Relaxed structures from a DFT study of interstitial H near the interface of SiO2 on the polar faces of Al0.25Ga0.75N

They can include metastable forms and reference structures, such as a clean host or a free molecule. Learned potentials proposed many of the starting structures, and made any amorphous part.

A periodic cell (Al20Ga59H7N75O73Si33, net moment 1 μB), relaxed in HSE06:
267
Lattice="11.4786 0 0 -0.4415 11.4701 0 0.8757 -0.6175 24.9292" pbc="T T T"
N 8.52 7.165 0.492
N 2.332 8.827 0.452
N 4.65 11.057 0.591
N 9.436 4.146 0.683
N 6.267 4.882 0.746
N 3.324 5.705 0.722
N 0.193 6.435 0.709
N 5.446 7.926 0.693
N 10.786 9.555 0.845
N 1.915 0.409 0.87
N 10.402 1.125 0.931
N 7.255 1.896 0.868
N 1.065 3.384 0.851
N 7.812 10.318 0.859
N 4.164 2.681 0.95
Ga 8.059 5.393 1.246
Ga 10.326 7.703 1.231
Ga 4.122 9.294 1.221
Ga 3.776 0.838 1.321
Ga 11.186 4.689 1.34
Ga 1.953 7.025 1.268
Ga 7.247 8.504 1.306
Al 1.085 10.057 1.277
Ga 6.818 0.078 1.353
Ga 9.043 2.384 1.405
Ga 2.82 3.961 1.424
Al 5.049 6.164 1.375
Al 9.52 10.847 1.436
Al 0.624 1.646 1.457
Ga 5.938 3.159 1.497
N 8.075 5.439 3.231
N 10.316 7.713 3.207
N 4.144 9.221 3.219
N 1.141 9.976 3.196
N 6.806 0.081 3.3
N 3.762 0.847 3.29
N 0.663 1.637 3.319
N 9.01 2.398 3.347
N 11.208 4.685 3.283
N 5.043 6.21 3.274
N 2.011 7.009 3.251
N 7.198 8.475 3.254
N 9.484 10.787 3.307
N 5.945 3.194 3.406
N 2.845 3.99 3.356
Ga 1.985 0.32 3.874
Ga 10.362 1.117 3.921
Ga 4.157 2.648 3.942
Ga 1.067 3.43 3.939
Ga 9.431 4.202 3.918
Al 6.361 4.965 3.905
Al 3.297 5.744 3.9
Ga 0.207 6.475 3.871
Ga 8.557 7.21 3.878
Al 5.46 7.982 3.859
Al 2.423 8.754 3.881
Ga 10.824 9.494 3.856
Ga 7.697 10.269 3.902
Ga 4.608 11.011 3.92
Ga 7.246 1.863 3.962
N 1.977 0.334 5.819
N 6.377 4.956 5.795
N 3.27 5.753 5.8
N 0.241 6.447 5.845
N 8.581 7.231 5.825
N 5.461 8.018 5.771
N 2.451 8.738 5.807
N 10.822 9.507 5.804
N 10.36 1.107 5.854
N 7.231 1.825 5.896
N 4.152 2.643 5.881
N 1.035 3.439 5.868
N 9.488 4.206 5.864
N 7.666 10.307 5.856
N 4.634 10.998 5.885
Ga 9.021 2.39 6.442
Ga 2.818 3.957 6.442
Al 11.23 4.694 6.445
Al 1.98 6.989 6.426
Ga 10.359 7.735 6.444
Ga 9.474 10.775 6.43
Al 6.801 0.073 6.477
Ga 3.736 0.834 6.475
Ga 0.656 1.619 6.459
Ga 5.94 3.175 6.471
Ga 8.126 5.454 6.499
Ga 5.057 6.224 6.463
Ga 7.239 8.497 6.453
Al 4.187 9.243 6.455
Ga 1.103 10.025 6.457
N 11.234 4.673 8.329
N 1.999 6.987 8.334
N 6.788 0.084 8.377
N 3.705 0.881 8.429
N 0.684 1.582 8.402
N 9.014 2.377 8.36
N 5.911 3.206 8.421
N 2.848 3.925 8.375
N 5.12 6.202 8.436
N 10.352 7.761 8.388
N 7.232 8.462 8.401
N 4.244 9.206 8.382
N 1.117 10.093 8.423
N 9.479 10.764 8.366
N 8.087 5.43 8.453
Ga 10.347 1.098 8.949
Al 4.155 2.68 8.912
Ga 0.197 6.464 8.937
Al 1.984 0.374 9.039
Ga 7.246 1.886 9.004
Ga 1.075 3.392 9.023
Ga 9.468 4.154 8.998
Ga 3.333 5.692 9.01
Al 5.537 7.947 9.044
Ga 2.444 8.784 8.977
Ga 7.698 10.264 8.971
Ga 4.583 11.026 9.039
Al 6.374 4.922 9.111
Ga 8.599 7.219 9.073
Ga 10.818 9.535 9.052
N 4.119 2.773 10.746
N 10.322 1.119 10.852
N 9.491 4.085 10.908
N 0.266 6.483 10.858
N 2.353 8.773 10.932
N 7.708 10.267 10.893
N 1.988 0.416 10.986
N 7.287 1.87 10.952
N 1.031 3.32 10.973
N 3.281 5.755 10.99
N 8.699 7.189 11.014
N 5.736 7.773 10.951
N 10.803 9.585 11.046
N 4.496 11.079 11.029
N 6.389 4.855 11.079
Al 1.97 7 11.206
Ga 6.79 0.074 11.502
Ga 3.783 1.076 11.464
Al 0.557 1.559 11.547
Al 9.046 2.358 11.526
Ga 11.245 4.682 11.51
H 5.122 8.415 11.499
Ga 9.429 10.846 11.502
Ga 5.868 3.038 11.554
Ga 2.785 3.93 11.62
Ga 8.223 5.377 11.626
Ga 1.072 10.109 11.612
Ga 10.448 7.716 11.724
Ga 7.426 8.48 11.652
Ga 5.065 6.113 11.785
Al 3.682 9.637 11.988
O 5.054 2.009 13.017
O 11.702 0.927 13.149
H 2.839 3.839 13.145
O 9.323 2.133 13.219
O 11.36 5.163 13.249
H 10.682 7.88 13.237
O 6.936 -0.08 13.269
O 2.333 9.924 13.252
O 8.674 5.249 13.364
O 7.577 8.905 13.423
O 4.935 6.133 13.614
O 9.065 11.045 13.742
Si 10.29 1.075 13.938
Si 7.484 10.391 14.018
Si 10.059 5.25 14.177
Si 5.178 2.303 14.626
O 3.173 7.766 14.632
O 6.348 3.448 14.748
Si 2.859 9.341 14.742
Si 4.072 6.429 14.94
O 4.244 10.144 14.876
O 3.709 2.752 15.136
O 10.139 4.021 15.216
O 2.957 5.267 15.204
O 10.05 6.571 15.154
O 5.603 1.045 15.534
O 10.626 1.473 15.466
O 6.832 10.424 15.515
O 1.131 3.26 15.672
Si 2.66 3.789 15.8
Si 5.309 10.935 15.811
O 7.705 5.624 15.867
O 1.829 9.576 15.942
Si 11.046 2.966 15.995
Si 7.077 4.112 16.042
O 4.97 6.631 16.321
Si 8.906 6.687 16.271
O 8.594 8.279 16.524
O 8.091 3.051 16.714
O 10.857 9.68 16.675
O 5.871 4.313 17.107
Si 0.88 9.412 17.245
O 4.839 10.587 17.311
O 2.933 3.841 17.369
Si 9.406 9.412 17.362
O 10.579 3.058 17.556
Si 5.53 5.802 17.638
O 8.526 10.751 17.619
O 9.415 6.189 17.725
Si 9.021 2.985 18.049
O 0.997 7.943 17.956
O 1.331 10.55 18.321
O 6.868 6.301 18.465
Si 3.09 4.627 18.746
O 4.343 5.657 18.717
O 8.81 1.606 18.84
Si 5.309 -0.446 18.867
Si 8.402 0.06 18.945
Si 8.374 5.792 18.901
O 9.824 8.957 18.864
O 8.531 4.181 19.043
O 1.784 5.547 19.004
O 4.412 0.893 19.074
O 6.83 -0.052 19.154
Si 1.332 7.069 19.303
Si 1.626 -0.363 19.846
O 3.354 3.429 19.787
O 4.385 9.745 19.759
O 2.068 1.179 20.042
O 2.561 7.818 20.028
Si 3.556 1.857 20.076
Si 9.886 9.87 20.21
O 8.852 6.502 20.266
O 11.524 6.907 20.289
O 8.599 10.825 20.257
O 11.136 10.881 20.287
Si 3.237 9.11 20.719
O 2.109 10.259 20.858
Si 10.122 7.134 21.048
O 9.945 8.722 21.324
O 4.374 1.892 21.465
O 5.814 -0.255 22.09
O 3.655 8.654 22.227
O 10.07 6.458 22.546
Si 5.266 1.163 22.576
O 5.385 4.207 23.223
O 6.156 8.634 23.172
O 11.494 4.298 23.282
O 2.788 4.692 23.35
O 1.592 7.305 23.258
O 6.454 1.946 23.356
O 10.246 1.918 23.378
O 8.807 4.095 23.394
O 7.407 6.247 23.408
O 1.575 0.858 23.511
Ga 6.043 10.375 23.527
O 8.231 -0.573 23.586
O 4.691 6.616 23.555
O 8.733 8.319 23.605
Si 2.74 8.367 23.556
O 10.359 10.335 23.638
O 4.148 0.664 23.718
Ga 7.043 3.715 23.722
Ga 1.229 5.565 23.684
Si 8.961 6.734 23.689
O 2.054 9.852 23.695
Si 10.24 3.46 23.796
Si 6.166 7.235 23.849
Ga 11.308 0.58 23.88
Si 4.234 5.075 23.851
Si 2.753 -0.062 24.041
Si 8.888 9.846 24.021
H 8.096 1.246 24.774
H 1.969 2.747 24.757
H 11.608 9.036 24.755
H 5.132 2.094 24.867

A periodic cell (Al20Ga59H7N75O73Si33, charge -1), relaxed in HSE06:
267
Lattice="11.4786 0 0 -0.4415 11.4701 0 0.8757 -0.6175 24.9292" pbc="T T T"
N 2.34 8.826 0.45
N 8.523 7.164 0.5
N 4.659 11.06 0.584
N 9.444 4.147 0.677
N 6.275 4.884 0.738
N 3.332 5.705 0.715
N 0.199 6.434 0.704
N 5.452 7.93 0.689
N 1.074 3.385 0.843
N 10.793 9.554 0.84
N 1.924 0.414 0.867
N 10.414 1.125 0.922
N 7.266 1.9 0.86
N 4.173 2.684 0.939
N 7.822 10.325 0.862
Ga 8.067 5.391 1.25
Ga 10.335 7.703 1.233
Ga 4.13 9.298 1.219
Ga 6.827 0.084 1.349
Ga 3.785 0.842 1.316
Ga 11.195 4.689 1.339
Ga 1.96 7.024 1.266
Ga 7.255 8.509 1.308
Al 1.093 10.06 1.27
Ga 9.056 2.385 1.403
Ga 2.829 3.961 1.42
Al 5.057 6.165 1.37
Al 9.532 10.849 1.436
Al 0.633 1.649 1.455
Ga 5.947 3.162 1.491
N 8.089 5.44 3.228
N 2.023 7.009 3.243
N 10.331 7.714 3.204
N 7.213 8.478 3.248
N 4.158 9.225 3.209
N 1.155 9.979 3.185
N 6.824 0.087 3.292
N 3.776 0.851 3.279
N 0.678 1.641 3.313
N 9.029 2.401 3.34
N 2.858 3.992 3.348
N 11.223 4.686 3.278
N 5.057 6.212 3.265
N 9.504 10.791 3.303
N 5.958 3.199 3.396
Ga 2 0.321 3.871
Ga 10.38 1.12 3.926
Ga 4.172 2.652 3.941
Ga 1.082 3.432 3.944
Ga 9.448 4.205 3.922
Al 6.375 4.968 3.904
Al 3.31 5.745 3.898
Ga 0.221 6.476 3.875
Ga 8.572 7.213 3.88
Al 5.475 7.984 3.852
Al 2.436 8.756 3.873
Ga 10.841 9.495 3.858
Ga 7.717 10.274 3.897
Ga 4.625 11.018 3.912
Ga 7.263 1.872 3.956
N 1.997 0.333 5.808
N 6.395 4.963 5.788
N 3.288 5.753 5.792
N 0.258 6.447 5.84
N 8.6 7.235 5.821
N 5.481 8.021 5.752
N 2.468 8.738 5.787
N 10.847 9.506 5.8
N 7.695 10.311 5.841
N 10.386 1.111 5.853
N 7.257 1.84 5.882
N 4.172 2.648 5.872
N 1.056 3.439 5.869
N 9.511 4.213 5.862
N 4.66 11.007 5.866
Ga 9.048 2.396 6.446
Al 1.998 6.991 6.424
Ga 7.255 8.504 6.448
Al 4.205 9.248 6.432
Ga 9.504 10.776 6.436
Al 6.835 0.085 6.456
Ga 3.754 0.837 6.469
Ga 0.685 1.616 6.473
Ga 5.958 3.183 6.473
Ga 2.839 3.959 6.453
Al 11.253 4.696 6.457
Ga 8.143 5.458 6.504
Ga 5.073 6.231 6.463
Ga 10.378 7.737 6.454
Ga 1.13 10.025 6.462
N 6.847 0.107 8.337
N 11.262 4.672 8.338
N 2.015 6.984 8.321
N 4.263 9.22 8.329
N 3.732 0.881 8.41
N 0.727 1.572 8.41
N 9.05 2.388 8.357
N 5.932 3.218 8.417
N 2.873 3.921 8.38
N 5.133 6.213 8.425
N 10.37 7.761 8.392
N 7.247 8.477 8.386
N 1.156 10.087 8.416
N 9.526 10.763 8.364
N 8.105 5.435 8.451
Al 4.18 2.67 8.921
Ga 10.383 1.103 8.952
Ga 7.278 1.906 9
Ga 1.101 3.383 9.047
Ga 9.492 4.165 9.012
Ga 3.349 5.694 9.017
Ga 0.219 6.468 8.955
Al 5.543 7.968 9.038
Ga 2.479 8.777 8.977
Ga 7.737 10.276 8.96
Ga 4.643 11.042 8.977
Al 2.026 0.355 9.076
Al 6.384 4.942 9.118
Ga 8.604 7.234 9.076
Ga 10.872 9.53 9.075
N 4.147 2.711 10.749
N 10.362 1.124 10.849
N 7.321 1.92 10.94
N 9.511 4.106 10.919
N 0.276 6.501 10.877
N 5.557 7.972 10.923
N 2.512 8.729 10.923
N 7.777 10.289 10.876
N 4.636 11.03 10.92
N 2.052 0.378 11.019
N 1.053 3.303 10.994
N 3.285 5.729 10.984
N 8.645 7.226 11.006
N 10.913 9.572 11.047
N 6.374 4.914 11.082
Al 1.996 6.997 11.222
Ga 6.87 0.109 11.471
Ga 3.874 0.967 11.468
Al 9.081 2.367 11.535
Ga 11.274 4.687 11.528
Al 4.266 9.242 11.543
Ga 9.521 10.821 11.456
Al 0.604 1.518 11.579
Ga 5.874 3.066 11.556
Ga 2.828 3.893 11.62
Ga 8.222 5.405 11.626
Ga 7.319 8.519 11.62
Ga 10.421 7.746 11.725
Ga 1.244 10.037 11.74
Ga 5.051 6.238 11.768
O 5.068 1.995 13.012
H 2.879 3.828 13.145
H 4.436 9.118 13.073
O 6.952 -0.026 13.241
O 11.659 0.888 13.16
O 9.313 2.108 13.226
H 10.554 7.844 13.248
O 11.367 5.159 13.27
O 8.676 5.257 13.362
O 7.528 8.922 13.388
O 1.756 9.743 13.467
O 4.898 6.183 13.602
O 9.011 11.029 13.876
Si 10.256 1.037 13.967
Si 7.417 10.392 14.023
Si 10.055 5.256 14.183
Si 5.163 2.299 14.621
O 6.321 3.461 14.741
O 3.156 7.796 14.725
Si 2.669 9.346 14.727
Si 4.05 6.468 14.946
O 3.935 10.353 14.88
O 3.692 2.755 15.126
O 10.121 4.025 15.221
O 2.955 5.274 15.203
O 10.035 6.567 15.175
O 10.62 1.478 15.48
O 6.633 10.342 15.46
O 5.602 1.07 15.557
O 1.117 3.277 15.673
Si 2.651 3.799 15.789
Si 5.14 10.936 15.772
O 7.684 5.61 15.875
Si 11.034 2.97 15.994
Si 7.053 4.101 16.041
O 1.815 9.498 16.093
O 4.966 6.61 16.333
Si 8.879 6.674 16.278
O 8.541 8.258 16.533
O 8.074 3.038 16.702
O 10.795 9.674 16.71
O 5.86 4.29 17.125
Si 0.808 9.391 17.308
O 4.744 10.577 17.3
O 2.914 3.838 17.366
Si 9.34 9.4 17.367
O 10.56 3.058 17.56
Si 5.505 5.78 17.645
O 8.43 10.724 17.602
O 9.386 6.18 17.739
Si 8.999 2.968 18.036
O 0.886 7.927 18.041
O 1.222 10.539 18.396
O 6.839 6.277 18.487
Si 3.056 4.613 18.748
O 4.32 5.63 18.732
Si 5.231 -0.446 18.84
O 8.777 1.584 18.821
Si 8.324 0.049 18.924
Si 8.346 5.767 18.908
O 9.747 8.96 18.88
O 8.506 4.155 19.042
O 1.752 5.532 19.023
O 6.75 -0.031 19.135
O 4.325 0.887 19.066
Si 1.29 7.048 19.344
O 3.284 3.41 19.795
O 4.32 9.759 19.764
Si 1.546 -0.38 19.913
O 2.012 1.157 20.121
Si 3.497 1.841 20.09
O 2.533 7.794 20.055
Si 9.805 9.865 20.227
O 8.513 10.816 20.247
O 8.825 6.46 20.283
O 11.501 6.878 20.353
O 11.054 10.876 20.371
Si 3.192 9.103 20.727
O 2.04 10.224 20.904
Si 10.082 7.117 21.063
O 9.865 8.702 21.33
O 4.361 1.885 21.457
O 5.82 -0.255 22.083
O 3.648 8.658 22.231
Si 5.263 1.161 22.562
O 10.055 6.452 22.566
O 5.388 4.21 23.215
O 6.156 8.635 23.164
O 6.45 1.948 23.343
O 11.498 4.294 23.274
O 2.79 4.694 23.345
O 1.59 7.306 23.263
O 10.255 1.914 23.374
O 8.808 4.083 23.387
O 7.404 6.243 23.413
O 1.581 0.855 23.503
Ga 6.047 10.376 23.521
O 8.236 -0.574 23.583
O 4.692 6.617 23.552
O 8.72 8.317 23.628
Si 2.74 8.366 23.56
O 10.362 10.329 23.632
O 4.153 0.657 23.71
Ga 7.044 3.714 23.716
Ga 1.229 5.564 23.68
Si 8.954 6.733 23.707
O 2.05 9.848 23.711
Si 10.245 3.457 23.792
Si 4.238 5.076 23.847
Si 6.167 7.238 23.847
Ga 11.315 0.574 23.873
Si 2.757 -0.064 24.04
Si 8.892 9.847 24.026
H 1.977 2.749 24.75
H 8.11 1.25 24.766
H 11.613 9.032 24.751
H 5.142 2.095 24.855
